Calculations on Ba2Bi2Mn3O2 (No. 139) with r2SCAN yield an occupation n_5p per Ba atom of 5.9, an occupied Ba 5p band centre relative to E_F of -13.93 eV, an occupation n_3d per Mn atom of 5.4, an occupied Mn 3d band centre relative to E_F of -4.09 eV, an occupation n_6s per Bi atom of 1.8 and an occupied Bi 6s band centre relative to E_F of -11.60 eV. Calculations on F2SnV (No. 12) with r²SCAN+U+rVV10 yield a Sn 5s partial density of states at the Fermi level per eV per Sn atom of 0.072, a Sn 5p partial density of states at the Fermi level per eV per Sn atom of 0.55, a V 3d partial density of states at the Fermi level per eV per V atom of 0.011 and a F 2p partial density of states at the Fermi level per eV per F atom of 0.003. Calculations on Ca4Ni4Si3 (No. 63) with r2SCAN yield a V/N of 18.6 A^3/atom. Calculations on Ba2Cd2As3 (C2/m) with r²SCAN+rVV10 yield a formation energy of -0.97 eV per atom. Calculations on PSc3Te2 (No. 15) with r2SCAN yield a wavelength of the dip in R(λ) of 650 nm and a dip reflectance of 23 %. Calculations on IrRh2Y3 (No. 164) with r2SCAN yield an Im ε_inter at ħω = 3 eV of 7.5 and an Im ε_inter at ħω = 5 eV of 11. With r2SCAN, we obtain for Mn3N2Zn (No. 194) a log-log slope of magnetic moment versus volume of 0.78 and an inverse volume compressibility of 119 GPa. Calculations on KO5PV (No. 19) with r²SCAN+U yield an average Bader volume per K atom of 19.3 Å3, an average Bader volume per V atom of 8.3 Å3, an average Bader volume per P atom of 2.8 Å3 and an average Bader volume per O atom of 17.2 Å3.